Ba2CaAl2As4 (No. 12), 300 K; r2SCAN+rVV10; median phonon MFP for thermal transport 24 nm; median speed of heat-carrying phonons 2.1 km s⁻¹; median relaxation time τ of the heat carriers 11 ps
BaCu(TeO3)2 (No. 15), 300 K; DFT-r2SCAN; median phonon MFP for thermal transport 12 nm; median speed of heat-carrying phonons 1.8 km s⁻¹; median relaxation time τ of the heat carriers 6.9 ps
delafossite CuInO2 (R-3m), at 600 K; DFT-r2SCAN; median phonon MFP for thermal transport 61 nm; median speed of heat-carrying phonons 2.8 km s⁻¹; median relaxation time τ of the heat carriers 17 ps
SrIn2SnO6 (No. 148), 600 K; DFT-r2SCAN; median phonon MFP for thermal transport 25 nm; median speed of heat-carrying phonons 3.2 km s⁻¹; median relaxation time τ of the heat carriers 7.0 ps
Zn5SeS4 (I-4m2), at 600 K; DFT-r2SCAN; median phonon MFP for thermal transport 98 nm; median speed of heat-carrying phonons 2.7 km s⁻¹; median relaxation time τ of the heat carriers 33 ps
KYS2 (R-3m), at 300 K; r2SCAN+rVV10; median phonon MFP for thermal transport 23 nm; median speed of heat-carrying phonons 2.6 km s⁻¹; median relaxation time τ of the heat carriers 8.2 ps
Mo2Se3S (P3m1), at 600 K; r2SCAN+rVV10; median phonon MFP for thermal transport 62 nm; median speed of heat-carrying phonons 3.0 km s⁻¹; median relaxation time τ of the heat carriers 15 ps
vanadium(IV) oxide (No. 12), 600 K; r2SCAN+U; median phonon MFP for thermal transport 16 nm; median speed of heat-carrying phonons 3.9 km s⁻¹; median relaxation time τ of the heat carriers 3.3 ps
perovskite KZnF3 (Pm-3m), at 300 K; DFT-r2SCAN; median phonon MFP for thermal transport 3.3 nm; median speed of heat-carrying phonons 2.8 km s⁻¹; median relaxation time τ of the heat carriers 1.5 ps
CaCTeO5 (No. 61), 300 K; DFT-r2SCAN; median phonon MFP for thermal transport 21 nm; median speed of heat-carrying phonons 2.6 km s⁻¹; median relaxation time τ of the heat carriers 6.9 ps
Ni2PtS6 (C2/m), at 300 K; r2SCAN+rVV10; median phonon MFP for thermal transport 140 nm; median speed of heat-carrying phonons 3.0 km s⁻¹; median relaxation time τ of the heat carriers 43 ps
FeGa3 (P42/mnm), at 600 K; DFT-r2SCAN; median phonon MFP for thermal transport 25 nm; median speed of heat-carrying phonons 2.7 km s⁻¹; median relaxation time τ of the heat carriers 8.1 ps
CsNdO2 (P63/mmc), at 600 K; DFT-r2SCAN; median phonon MFP for thermal transport 7.2 nm; median speed of heat-carrying phonons 2.4 km s⁻¹; median relaxation time τ of the heat carriers 3.5 ps
YVO4 (I41/amd), at 600 K; DFT-r2SCAN; median phonon MFP for thermal transport 10 nm; median speed of heat-carrying phonons 3.4 km s⁻¹; median relaxation time τ of the heat carriers 2.6 ps
Zn3TeSe2 (No. 9), 300 K; r2SCAN+rVV10; median phonon MFP for thermal transport 140 nm; median speed of heat-carrying phonons 2.2 km s⁻¹; median relaxation time τ of the heat carriers 63 ps
Fe3(BO3)F3 (P63/m), at 600 K; r2SCAN+U; median phonon MFP for thermal transport 13 nm; median speed of heat-carrying phonons 2.8 km s⁻¹; median relaxation time τ of the heat carriers 4.0 ps